When CaTa2NbO8 (space group Cm) is calculated with PBEsol+DMFT, the computed VBM–CBM gap is 0.00 eV. We ran HSE06 on a (100) thin film of NbPt6Ni2 (ca. 11 Å thick, in the ordered crystal's own setting, outermost Pt sites occupied by Pd) and found that its computed VBM–CBM gap is 0.00 eV.